Relaxed structures from a DFT study of Al on Cd's site at the perfect screw dislocation in CdTe (F-43m)

They can include metastable forms and reference structures, such as a clean host or a free molecule. Learned potentials proposed many of the starting structures, and made any amorphous part.

The defect in the dipole's cell (AlCd287Te288), relaxed in r2SCAN:
576
Lattice="24.4714 -22.6404 2.3182 23.7863 22.6404 -2.3204 0 0 18.5481" pbc="T T T"
Cd 33.032 11.847 -0.908
Cd 30.338 8.075 -0.785
Cd 16.943 11.696 -0.831
Te 16.961 14.536 -0.784
Te 27.67 7.109 -0.651
Te 22.305 10.816 -0.654
Te 30.35 10.909 -0.724
Cd 22.294 7.978 -0.642
Cd 24.973 11.787 -0.621
Te 24.968 14.623 -0.48
Cd 19.623 15.503 -0.535
Cd 27.637 15.595 -0.529
Te 27.578 18.424 -0.252
Te 19.584 18.33 -0.22
Cd 22.24 19.328 -0.171
Te 2.289 -0.468 0.209
Te 42.611 -0.536 0.31
Cd 4.946 0.51 0.27
Cd 45.263 0.461 0.261
Cd 30.586 -3.202 0.393
Cd 14.456 -3.311 0.486
Te 10.303 -0.442 0.504
Te 4.897 3.336 0.544
Cd 39.758 4.17 0.775
Cd 7.562 4.283 0.751
Te 7.557 7.118 0.811
Te 36.447 -4.215 0.905
Cd 37.114 0.314 0.858
Te 37.093 3.162 1.041
Te 39.733 7.007 0.966
Cd 36.173 -7.034 1.086
Cd 10.241 8.007 1.093
Cd 34.379 8.035 1.233
Cd 12.92 11.703 1.199
Te 12.942 3.243 1.298
Cd 11.919 -6.967 1.401
Cd 12.922 0.406 1.407
Te 15.604 7.015 1.36
Te 34.369 10.872 1.384
Cd 15.624 4.173 1.544
Te 31.691 7.136 1.519
Te 18.285 10.789 1.509
Te 9.246 -7.954 1.603
Cd 31.674 4.309 1.572
Cd 18.28 7.949 1.565
Cd 28.994 11.832 1.607
Te 11.932 -4.132 1.721
Te 20.984 3.254 1.746
Te 23.648 7.06 1.682
Cd 26.315 8.03 1.669
Te 26.324 10.866 1.691
Cd 20.958 11.736 1.664
Al 38.793 -3.458 1.832
Te 34.487 -0.481 1.812
Te 29.018 3.339 1.774
Cd 23.649 4.225 1.81
Te 20.955 14.572 1.784
Te 28.991 14.667 1.772
Cd 23.62 15.549 1.849
Te 18.352 -0.566 1.865
Cd 6.456 -3.235 1.967
Cd 21.008 0.421 1.995
Cd 29.041 0.515 2.041
Te 26.396 -0.476 2.093
Te 23.566 18.376 2.132
Cd 26.228 19.359 2.094
Te 23.893 -4.264 2.505
Cd 18.524 -3.351 2.532
Cd 26.551 -3.288 2.541
Te 46.537 -0.506 2.588
Te 6.287 -0.445 2.573
Cd 0.942 0.473 2.551
Te 32.03 -4.18 2.687
Cd 41.191 0.263 2.653
Cd 24.018 -18.398 2.823
Cd 23.953 -7.092 2.792
Te 15.871 -4.303 2.811
Cd 34.702 -3.209 2.833
Te 38.652 -1.001 2.781
Cd 8.935 0.529 2.828
Te 21.348 -19.364 2.885
Te 21.289 -8.062 2.86
Te 29.353 -7.97 2.872
Cd 43.733 4.15 2.902
Te 24.002 -15.567 2.958
Cd 26.673 -14.604 2.973
Te 26.677 -11.767 2.952
Cd 21.295 -10.897 2.981
Cd 29.35 -10.81 3.039
Cd 32.028 -7.028 3.016
Te 41.074 3.12 3.046
Cd 18.625 -14.687 3.08
Te 18.624 -11.851 3.144
Cd 15.922 -7.123 3.106
Te 8.917 3.353 3.081
Te 34.7 -11.79 3.267
Cd 35.688 4.203 3.328
Cd 38.393 7.996 3.301
Te 37.407 -8.1 3.423
Te 11.588 7.049 3.437
Cd 13.257 -10.818 3.498
Te 35.716 7.046 3.521
Te 14.271 10.792 3.543
Cd 11.592 4.206 3.585
Te 13.254 -7.98 3.675
Cd 14.273 7.953 3.671
Cd 33.03 11.849 3.721
Cd 30.337 8.07 3.847
Cd 16.944 11.717 3.823
Cd 40.076 -7.248 3.852
Cd 7.883 -7.024 3.946
Te 14.308 -0.659 3.85
Te 16.956 3.205 3.89
Te 33.033 3.349 3.876
Te 19.624 7.015 3.897
Te 30.35 10.905 3.91
Te 16.943 14.558 3.888
Te 40.001 -4.397 4.049
Cd 19.622 4.175 4.046
Te 27.669 7.106 3.984
Cd 22.294 7.979 3.995
Te 22.303 10.817 3.987
Cd 24.972 11.786 4.016
Cd 16.952 0.356 4.136
Cd 33.044 0.531 4.057
Te 25.004 3.297 4.138
Cd 27.665 4.274 4.088
Cd 19.614 15.505 4.105
Cd 27.634 15.594 4.106
Te 7.818 -4.186 4.249
Cd 10.465 -3.181 4.165
Te 24.965 14.621 4.159
Te 22.378 -0.513 4.341
Cd 42.667 -3.348 4.391
Te 30.406 -0.458 4.361
Cd 25.034 0.468 4.387
Te 19.529 18.333 4.383
Te 27.579 18.423 4.39
Cd 22.194 19.314 4.455
Cd 22.533 -3.322 4.801
Te 2.289 -0.47 4.848
Te 19.879 -4.302 4.863
Te 27.94 -4.223 4.872
Cd 45.149 0.41 4.931
Cd 4.945 0.511 4.908
Cd 30.61 -3.252 4.957
Te 42.476 -0.572 5.032
Te 25.358 -19.339 5.131
Te 25.31 -8.022 5.119
Cd 14.454 -3.311 5.12
Te 10.303 -0.443 5.142
Cd 28.025 -18.37 5.185
Cd 19.938 -7.126 5.174
Cd 27.978 -7.055 5.171
Te 4.898 3.337 5.182
Te 28.016 -15.535 5.295
Cd 22.632 -14.67 5.282
Te 22.643 -11.83 5.296
Cd 25.312 -10.859 5.264
Te 36.043 -4.164 5.338
Te 19.961 -15.648 5.383
Cd 30.688 -14.581 5.437
Te 30.694 -11.743 5.374
Te 17.273 -8.072 5.415
Te 33.375 -7.963 5.372
Cd 39.81 4.176 5.396
Cd 7.564 4.288 5.389
Te 7.563 7.123 5.448
Cd 17.275 -10.905 5.471
Cd 33.376 -10.809 5.563
Cd 36.049 -7.004 5.643
Te 39.736 7.018 5.592
Te 37.041 3.435 5.715
Cd 10.248 8.019 5.729
Te 14.594 -11.807 5.787
Cd 12.915 11.791 5.814
Te 12.943 3.241 5.937
Cd 34.368 8.039 5.855
Cd 11.919 -6.967 6.035
Cd 12.924 0.404 6.046
Te 15.611 7.008 6.014
Te 34.366 10.878 6.014
Te 31.69 7.124 6.148
Te 9.246 -7.953 6.236
Cd 15.628 4.166 6.189
Cd 31.676 4.293 6.212
Cd 18.285 7.954 6.206
Te 18.286 10.794 6.154
Cd 28.995 11.836 6.239
Cd 36.639 0.793 6.322
Te 23.648 7.06 6.318
Cd 26.315 8.03 6.304
Te 26.326 10.866 6.327
Cd 20.959 11.743 6.305
Te 11.932 -4.133 6.356
Cd 38.552 -3.309 6.411
Te 20.983 3.254 6.383
Te 29.017 3.331 6.406
Cd 23.647 4.225 6.444
Te 20.948 14.58 6.425
Te 28.993 14.67 6.406
Te 18.35 -0.566 6.501
Te 34.212 -0.514 6.508
Cd 23.616 15.55 6.487
Cd 6.457 -3.235 6.605
Cd 21.006 0.421 6.629
Te 26.393 -0.477 6.722
Cd 29.046 0.506 6.657
Cd 26.209 19.356 6.727
Te 23.543 18.378 6.759
Te 23.894 -4.265 7.133
Cd 18.52 -3.351 7.162
Cd 26.555 -3.289 7.156
Te 46.522 -0.516 7.218
Te 6.288 -0.445 7.209
Cd 0.928 0.467 7.181
Te 31.932 -4.201 7.35
Cd 23.952 -7.092 7.424
Te 15.869 -4.303 7.445
Cd 41.086 0.387 7.395
Te 21.325 -19.399 7.519
Cd 23.995 -18.422 7.457
Te 21.288 -8.061 7.494
Te 29.325 -7.987 7.512
Cd 34.593 -3.252 7.544
Cd 8.935 0.533 7.464
Te 23.987 -15.588 7.594
Cd 26.658 -14.621 7.61
Te 26.662 -11.783 7.59
Cd 21.298 -10.895 7.615
Cd 18.628 -14.678 7.71
Cd 29.333 -10.826 7.677
Cd 15.922 -7.122 7.741
Cd 31.998 -7.042 7.659
Te 41.094 3.217 7.706
Te 8.919 3.357 7.718
Te 18.625 -11.844 7.778
Te 38.451 -0.674 7.766
Te 34.71 -11.777 7.905
Cd 38.41 8.012 7.938
Te 37.39 -8.005 7.987
Cd 13.255 -10.816 8.131
Cd 35.666 4.35 8.092
Te 11.591 7.056 8.072
Cd 11.594 4.212 8.22
Te 35.702 7.157 8.192
Te 14.257 10.833 8.159
Te 13.254 -7.978 8.31
Cd 14.267 7.99 8.3
Cd 33.032 11.851 8.356
Cd 40.051 -7.112 8.501
Te 14.313 -0.658 8.49
Te 16.962 3.203 8.534
Te 33.025 3.37 8.529
Te 19.629 7.018 8.538
Cd 30.336 8.081 8.47
Te 30.351 10.913 8.542
Cd 16.934 11.747 8.453
Te 16.924 14.588 8.513
Cd 7.885 -7.022 8.581
Te 27.672 7.106 8.617
Cd 22.299 7.979 8.634
Te 22.307 10.817 8.623
Te 40.003 -4.276 8.726
Cd 19.628 4.177 8.687
Cd 27.662 4.272 8.719
Cd 24.977 11.787 8.652
Cd 19.598 15.519 8.741
Cd 27.638 15.593 8.743
Cd 10.47 -3.178 8.802
Cd 16.958 0.354 8.778
Cd 32.94 0.551 8.823
Te 25.002 3.298 8.772
Te 24.969 14.622 8.792
Te 7.823 -4.185 8.885
Cd 42.671 -3.344 9.037
Te 22.376 -0.513 8.974
Te 30.326 -0.457 9.032
Cd 25.031 0.469 9.015
Te 19.527 18.346 9.034
Te 27.578 18.423 9.017
Cd 22.194 19.32 9.096
Cd 22.522 -3.323 9.422
Te 19.87 -4.303 9.494
Te 27.891 -4.232 9.513
Te 2.283 -0.471 9.478
Cd 4.941 0.509 9.542
Cd 30.546 -3.248 9.616
Cd 45.161 0.426 9.561
Te 42.494 -0.554 9.659
Te 25.351 -19.345 9.765
Cd 28.017 -18.375 9.82
Te 25.296 -8.027 9.758
Cd 19.941 -7.125 9.81
Cd 27.96 -7.062 9.81
Cd 14.46 -3.309 9.759
Te 10.308 -0.439 9.776
Te 4.896 3.336 9.817
Cd 19.987 -18.459 9.859
Te 28.012 -15.54 9.93
Cd 22.639 -14.662 9.919
Te 22.641 -11.825 9.934
Cd 25.311 -10.862 9.903
Te 36.089 -4.171 9.917
Te 19.967 -15.623 10.018
Te 30.69 -11.747 10.01
Te 33.367 -7.967 10.008
Cd 39.748 4.202 10.049
Cd 7.562 4.288 10.025
Cd 30.685 -14.586 10.072
Cd 17.281 -10.897 10.107
Te 17.274 -8.065 10.052
Te 7.563 7.123 10.085
Cd 33.369 -10.813 10.198
Cd 37.032 0.436 10.22
Te 39.732 7.036 10.238
Cd 36.041 -7.013 10.259
Te 37.06 3.271 10.302
Te 14.6 -11.791 10.422
Cd 10.249 8.02 10.365
Cd 12.914 11.809 10.448
Cd 34.354 8.087 10.545
Te 12.945 3.248 10.574
Te 15.608 7.025 10.639
Cd 11.921 -6.964 10.672
Cd 12.928 0.41 10.682
Te 34.365 10.916 10.668
Cd 15.627 4.181 10.821
Cd 31.65 4.344 10.83
Te 31.676 7.167 10.789
Cd 18.282 7.969 10.838
Te 18.281 10.81 10.782
Te 9.248 -7.949 10.872
Cd 26.324 8.029 10.941
Cd 20.958 11.747 10.936
Cd 29.001 11.832 10.88
Te 11.936 -4.13 10.993
Te 20.991 3.251 11.02
Te 29.005 3.348 11.048
Te 23.656 7.058 10.956
Te 26.331 10.865 10.963
Te 28.996 14.667 11.043
Cd 38.631 -3.336 11.107
Te 18.357 -0.566 11.142
Te 34.408 -0.426 11.084
Cd 23.656 4.222 11.086
Te 20.95 14.584 11.051
Cd 23.619 15.551 11.119
Cd 6.457 -3.236 11.239
Cd 21.015 0.418 11.27
Cd 28.998 0.526 11.328
Te 26.359 -0.471 11.371
Te 23.559 18.38 11.388
Cd 26.224 19.359 11.36
Te 23.85 -4.273 11.768
Cd 18.531 -3.351 11.805
Cd 26.494 -3.284 11.777
Te 46.53 -0.509 11.848
Te 6.294 -0.444 11.84
Cd 0.934 0.471 11.815
Te 31.923 -4.188 11.976
Cd 34.564 -3.171 12.02
Cd 41.126 0.384 12.026
Cd 24.006 -18.415 12.097
Te 21.283 -8.063 12.134
Te 29.326 -7.982 12.148
Cd 23.947 -7.099 12.067
Te 15.876 -4.297 12.085
Cd 8.94 0.535 12.098
Te 21.337 -19.386 12.16
Te 23.994 -15.581 12.232
Cd 26.664 -14.616 12.247
Te 26.666 -11.779 12.228
Cd 21.295 -10.896 12.255
Cd 29.338 -10.822 12.315
Cd 31.996 -7.031 12.289
Te 38.484 -0.663 12.327
Te 41.091 3.221 12.329
Cd 18.629 -14.677 12.353
Te 18.623 -11.842 12.416
Cd 15.926 -7.117 12.379
Te 8.921 3.359 12.354
Te 34.713 -11.776 12.538
Te 37.379 -7.985 12.623
Cd 38.397 8.018 12.582
Cd 35.715 4.255 12.658
Te 11.591 7.063 12.711
Cd 13.263 -10.807 12.77
Te 35.717 7.089 12.81
Te 14.261 10.84 12.789
Te 13.257 -7.969 12.948
Cd 11.595 4.217 12.857
Cd 14.269 7.995 12.933
Cd 33.03 11.859 13.018
Te 14.312 -0.657 13.125
Te 33.023 3.436 13.132
Cd 30.338 8.078 13.135
Cd 16.939 11.748 13.093
Cd 40.053 -7.128 13.152
Cd 7.888 -7.025 13.22
Te 16.96 3.205 13.164
Te 19.631 7.015 13.162
Te 30.351 10.912 13.19
Te 16.936 14.591 13.164
Cd 32.994 0.633 13.334
Cd 19.627 4.174 13.318
Te 27.67 7.112 13.264
Cd 22.299 7.98 13.266
Te 22.307 10.819 13.254
Cd 24.977 11.787 13.286
Cd 10.468 -3.18 13.438
Cd 16.956 0.357 13.412
Te 25.009 3.299 13.419
Cd 27.668 4.281 13.371
Te 24.969 14.623 13.426
Cd 19.616 15.511 13.377
Cd 27.639 15.594 13.378
Te 39.985 -4.302 13.476
Te 7.821 -4.186 13.521
Te 22.377 -0.513 13.624
Te 30.387 -0.434 13.636
Cd 42.654 -3.348 13.687
Cd 25.029 0.471 13.682
Te 19.558 18.341 13.66
Te 27.579 18.424 13.656
Cd 22.223 19.321 13.726
Te 19.878 -4.3 14.141
Te 27.821 -4.241 14.131
Cd 22.532 -3.321 14.084
Te 2.302 -0.468 14.105
Cd 30.44 -3.238 14.186
Cd 45.178 0.433 14.194
Cd 4.957 0.515 14.175
Te 42.517 -0.556 14.292
Te 25.358 -19.341 14.405
Te 25.301 -8.026 14.399
Cd 14.46 -3.309 14.397
Te 10.304 -0.441 14.414
Cd 19.979 -18.454 14.496
Cd 28.024 -18.371 14.458
Cd 25.312 -10.861 14.541
Cd 19.941 -7.123 14.45
Cd 27.971 -7.07 14.454
Te 36.087 -4.134 14.478
Te 4.904 3.341 14.455
Te 28.017 -15.536 14.568
Cd 22.644 -14.659 14.557
Te 22.643 -11.823 14.572
Te 30.693 -11.741 14.65
Te 33.371 -7.969 14.631
Te 19.971 -15.618 14.657
Cd 30.689 -14.581 14.709
Cd 17.281 -10.897 14.747
Te 17.274 -8.065 14.691
Cd 37.121 0.442 14.696
Cd 39.761 4.205 14.678
Cd 7.568 4.295 14.662
Te 7.569 7.131 14.721
Cd 33.378 -10.82 14.835
Cd 36.023 -6.976 14.89
Te 37.077 3.269 14.927
Te 39.737 7.039 14.873
Cd 10.253 8.031 15.005
Te 14.598 -11.787 15.063
Cd 12.925 11.823 15.076
Te 12.943 3.245 15.208
Cd 34.381 8.031 15.167
Cd 11.923 -6.964 15.312
Cd 12.924 0.407 15.318
Te 15.609 7.017 15.269
Te 34.371 10.872 15.304
Te 31.692 7.138 15.437
Te 18.292 10.786 15.406
Te 9.248 -7.944 15.518
Cd 15.626 4.174 15.455
Cd 31.687 4.307 15.501
Cd 18.286 7.947 15.468
Cd 28.995 11.836 15.521
Te 11.935 -4.129 15.631
Te 23.649 7.061 15.593
Cd 26.315 8.033 15.583
Te 26.325 10.869 15.602
Cd 20.962 11.741 15.572
Te 34.42 -0.19 15.662
Te 20.985 3.254 15.657
Te 29.026 3.345 15.69
Cd 23.649 4.227 15.722
Te 20.96 14.578 15.689
Te 28.992 14.671 15.682
Cd 38.576 -3.267 15.802
Te 18.351 -0.567 15.779
Cd 23.627 15.552 15.757
Cd 6.458 -3.235 15.875
Cd 34.092 -2.923 15.915
Cd 21.006 0.421 15.912
Cd 29.055 0.522 15.947
Te 26.406 -0.469 16.012
Te 23.562 18.38 16.032
Cd 26.225 19.361 15.999
Te 23.887 -4.26 16.422
Cd 18.525 -3.351 16.445
Cd 0.972 0.481 16.444
Cd 26.545 -3.279 16.467
Te 46.573 -0.505 16.464
Te 6.289 -0.445 16.482
Te 31.772 -4.226 16.564
Cd 41.124 0.378 16.64
Cd 24.008 -18.411 16.735
Cd 23.953 -7.088 16.706
Te 15.872 -4.302 16.724
Cd 8.936 0.531 16.737
Te 21.338 -19.38 16.794
Te 21.289 -8.056 16.772
Te 29.346 -7.976 16.793
Te 23.998 -15.577 16.87
Cd 26.668 -14.612 16.885
Te 26.671 -11.774 16.866
Cd 21.3 -10.89 16.893
Cd 32.042 -7.079 16.942
Te 38.465 -0.621 16.902
Cd 18.632 -14.671 16.99
Cd 29.341 -10.817 16.957
Cd 15.924 -7.122 17.019
Te 41.092 3.215 16.964
Te 8.919 3.355 16.991
Te 18.627 -11.837 17.055
Te 34.722 -11.762 17.18
Te 37.386 -7.965 17.249
Cd 38.398 7.997 17.222
Cd 35.745 4.193 17.319
Te 11.589 7.054 17.346
Cd 13.258 -10.815 17.413
Te 14.256 10.823 17.418
Cd 11.594 4.21 17.493
Te 35.727 7.038 17.451
Te 13.255 -7.977 17.588
Cd 14.268 7.98 17.562
Cd 40.051 -7.129 17.8
Te 14.308 -0.659 17.762
Te 16.957 3.204 17.8
Te 33.053 3.368 17.806
Te 19.625 7.015 17.805
Cd 7.883 -7.02 17.862
Cd 16.951 0.355 18.05
Cd 19.623 4.175 17.957
Cd 27.665 4.276 18.002
Cd 10.468 -3.18 18.076
Cd 33.051 0.551 18.113
Te 25.005 3.3 18.051
Te 40.088 -4.261 18.152
Te 7.819 -4.183 18.16
Cd 42.781 -3.322 18.336
Te 22.383 -0.511 18.255
Te 30.413 -0.433 18.29
Cd 25.038 0.471 18.305
Cd 22.531 -3.32 18.72
Te 19.878 -4.302 18.778
Te 27.931 -4.213 18.801
Te 25.366 -19.333 19.041
Te 25.313 -8.014 19.033
Cd 19.979 -18.457 19.131
Cd 28.031 -18.36 19.094
Cd 19.939 -7.126 19.088
Cd 27.979 -7.047 19.09
Te 28.027 -15.525 19.205
Cd 22.644 -14.654 19.192
Te 22.649 -11.817 19.208
Cd 25.318 -10.85 19.177
Te 19.973 -15.619 19.294
Cd 30.699 -14.566 19.346
Te 30.715 -11.724 19.285
Te 17.274 -8.071 19.329
Te 33.453 -7.919 19.292
Cd 17.278 -10.905 19.386
Cd 33.395 -10.771 19.471
Te 14.596 -11.805 19.702
